Computed values

[LAK on r2SCAN geometries] Ga-Zn-O in the amorphous phase (Ga:Zn at. ratio 1:1), O atom (bonded to 2 Ga and 1 Zn at 1.85 to 1.92 Å), defect-free quenched configuration #4 (remark: such values missed their lab check; a learned potential made the glass): ¹⁷O C_Q = 5.55 MHz